Computed values

Formula, System, Theory, Remark, Electronic reaction energy [eV], Reaction free energy with each gas at 1 bar (200 °C) [eV], Reaction free energy with each gas at 1 bar (300 °C) [eV], Reaction free energy with each gas at 1 bar (400 °C) [eV]
the reaction TiI4(g) + 4/3 NH3(g) → TiN(s) + 1/6 N2(g) + 4 HI(g), -, rev-vdW-DF2, "this method missed its lab check, putting depositions too far uphill", 1.79, 0.28, 0.07, -0.14
reaction Ru(EtCp)(dmpd)(g) + CH3OH(g) → Ru(s) + Hdmpd(g) + EtCpH(g) + HCHO(g), "EtCpH: 1-ethylcyclopentadiene, Hdmpd: 2,4-dimethyl-1,3-pentadiene, dmpd: 2,4-dimethylpentadienyl", r²SCAN+rVV10//rev-vdW-DF2, "this method missed its lab check, putting depositions too far uphill", 0.78, -0.36, -0.58, -0.79
the reaction Ni(iPr-dad)2(g) + Al(CH3)3(g) + 3/2 H2(g) → NiAl(s) + 2 iPr-dad(g) + 3 CH4(g), "iPr-dad: 1,4-diisopropyl-1,4-diazabutadiene", RPBE//rev-vdW-DF2, "this method missed its lab check, putting depositions too far uphill", -3.68, -4.57, -4.80, -5.01
"5 Ti(N(CH3)2)4 + 2 Si2Cl6 → Ti5Si4 + 20 CH3NCH2 + 4 H2 + 12 HCl (Ti5Si4 solid, all other species gaseous)", -, r²SCAN+rVV10//rev-vdW-DF2, "this method missed its lab check, putting depositions too far uphill", 37.89, 14.75, 10.64, 6.51
reaction 13/3 Al(CH3CH(CH2)CH3)3(g) + [RuCl2(CO)3]2(g) → Ru2Al3(s) + 4/3 AlCl3(g) + 13 CH3C(CH2)CH3(g) + 6 CO(g) + 13/2 H2(g), -, RPBE//rev-vdW-DF2, "this method missed its lab check, putting depositions too far uphill", 4.02, -13.30, -16.43, -19.54
reaction Ir(hfac)(CO)2(g) + HCOOH(g) → Ir(s) + 2 CF3CHO(g) + 4 CO(g) + 1/2 H2(g), hfac: hexafluoroacetylacetonate, r²SCAN+rVV10//rev-vdW-DF2, "this method missed its lab check, putting depositions too far uphill", 4.85, 0.90, 0.18, -0.54
reaction Co(EtCp)2(g) + 5 CH3CH2OH(g) → Co(s) + 5 CH3CHO(g) + 7 C2H4(g), -, rev-vdW-DF2, "this method missed its lab check, putting depositions too far uphill", 6.35, 0.66, -0.36, -1.36
reaction MoCp(CO)2(NO)(g) + 4 H2(g) → Mo(s) + HCN(g) + 3 CO(g) + 3 CH4(g), -, r²SCAN+rVV10//rev-vdW-DF2, "this method missed its lab check, putting depositions too far uphill", -0.64, -2.09, -2.47, -2.82
the reaction Mo(N(CH3)2)4(g) + 6 SiH2I2(g) → MoSi2(s) + 4 SiHI3(g) + 4 CH3NCH2(g) + 6 H2(g), -, r²SCAN+rVV10//rev-vdW-DF2, "this method missed its lab check, putting depositions too far uphill", 1.90, -3.04, -3.90, -4.78
reaction 5 TaI5(g) + 3 N2H4(g) → Ta5N6(s) + 6 H2(g) + 25/2 I2(g), -, r²SCAN+rVV10//rev-vdW-DF2, "this method missed its lab check, putting depositions too far uphill", 3.71, -3.50, -4.64, -5.78
the reaction Co(iPr-amd)2(g) + 4 SiH3Cl(g) → CoSi2(s) + 2 HiPr-amd(g) + 2 SiCl2(g) + 5 H2(g), "HiPr-amd: N,N'-diisopropylacetamidine, iPr-amd: N,N'-diisopropylacetamidinate", r²SCAN+rVV10//rev-vdW-DF2, "this method missed its lab check, putting depositions too far uphill", 0.34, -2.22, -2.73, -3.24
reaction 4 Cu(s) + Cu(hfac)2(g) → 5 CuF2(s) + 8 C(s) + 2 CO2(g) + 2 HF(g), hfac: hexafluoroacetylacetonate, optB88-vdW//rev-vdW-DF2, "this method missed its lab check, putting depositions too far uphill", -6.79, -8.75, -9.11, -9.46
reaction Ti(CH3)2Cp2(g) + 6 SiH2I2(g) → TiSi2(s) + 6 C2H4(g) + 4 SiI2(g) + 4 HI(g), -, r²SCAN+rVV10//rev-vdW-DF2, "this method missed its lab check, putting depositions too far uphill", 10.08, 4.96, 3.89, 2.84
reaction Cu(hfac)(cod)(g) + 8 O3(g) + 5/2 H2(g) → Cu(s) + cod(g) + 5 CO2(g) + 8 O2(g) + 6 HF(g), "cod: 1,5-cyclooctadiene, hfac: hexafluoroacetylacetonate", rev-vdW-DF2, "this method missed its lab check, putting depositions too far uphill", -29.75, -35.64, -36.92, -38.19
reaction Rh(EtCp)(CO)2(g) → Rh(s) + cyclo[C(CHCH3)CHCHCHCH](g) + 2 CO(g) + 1/2 H2(g), -, rev-vdW-DF2, "this method missed its lab check, putting depositions too far uphill", 2.54, 0.55, 0.19, -0.17
reaction Ta(CH3)3Cl2(g) + (CH3)3CNH2(g) → TaN(s) + 5/4 CH2CCH2(g) + 13/4 CH4(g) + 2 HCl(g), -, r²SCAN+rVV10//rev-vdW-DF2, "this method missed its lab check, putting depositions too far uphill", 0.94, -2.13, -2.68, -3.22